CoSi (cobalt monosilicide) (P213, cubic), freestanding 0.76 nm (111) film, top surface Co-terminated (cut 0.71 Å above the next Si layer), bottom surface different, 12 atomic layers, ordered Cl coverage of 3 nm⁻² on the top surface only
functional: PBEsol on rescaled r2SCAN geometries
remark: functionals differ widely on its moments
DOS(EF) normalised by the number of atoms in the conductor: 0.766 states/(eV atom)